{"compound": "MgHfN2", "space_group": "I41/amd", "method": "DFT-r2SCAN", "electric field gradient Vzz at the N site [10²¹ V/m²]": 0.79, "EFG asymmetry parameter η at N": 0.73, "highest nuclear quadrupole resonance frequency of nitrogen-14 [MHz]": 0.363}